isolated Si adatom on Au(111)
functional: r²SCAN+rVV10
closest Au separation at the energetically most favourable adsorption site: 2.38 Å
h_ad at the global-minimum site (zero at the clean surface's outermost atom): 1.62 Å
Bader charge at the lowest-energy site: 1.00 e
abs(m_s) of the adatom from Hirshfeld partitioning, lowest-energy adsorption site: 0.00 μB
energy in the hcp hollow less that in the fcc hollow: 0.113 eV